Simulation summary

compound  symmetry  case  functional  remark  result
Li2Sr2CTe  Pmn21  (100) surface, 8.2 Å film  PBE+D3(BJ)  doubtful: it includes the strain energy of another functional's geometry  surface energy 0.76 J/m2
SiO2  -  (0001) film, about 7 Å thick, with S for the outermost O  PBE  -  electron affinity 4.31 eV
Zn5S3SeTe  Imm2, no. 44  -  PBEsol  -  volume 21.5 Å³/atom
K2TaNbO6  Fm-3m, no. 225  neutral V_K center, supercell of 40 atoms  RPBE  doubtful  net spin moment of the cell 0.258 μB; largest spin moment on one atom 0.011 μB
ZrTiSi2O8  P1, no. 1  -  PBEsol  -  bulk modulus 11 GPa
Si3GeSn2  P3m1  -  PBEsol  -  density of states within about 0.4 eV of the Fermi level 0.058 states/eV per atom
MnWCoNi  Fmmm, no. 69  -  LDA  -  density of states within about 0.4 eV of the Fermi level 1.128 states/eV per atom; energy of mixing from Mn2CoNi and W2CoNi in the Pmmm structure -36.15 meV/atom
Na3AsSe3  P213, no. 198  -  AM05  doubtful: it includes the strain energy of another functional's geometry  formation energy -0.76 eV/atom
GeSi11  Pmm2, no. 25  neutral V_Si center (site 6 of 7), supercell of 24 atoms  rSCAN  doubtful  net spin moment of the cell 0.247 μB; largest spin moment on one atom 0.028 μB
InGa  Pm-3m  neutral In vacancy, 32-atom cell, Ga-rich  PBEsol  doubtful  formation energy 0.14 eV
MoTe4Br  P-1  -  r2SCAN+rVV10  -  electron effective mass 0.43 m_e
Pt3Zn2Ni  C2/m  -  MACE-MPA-0 (machine-learned potential)  -  bulk modulus 184 GPa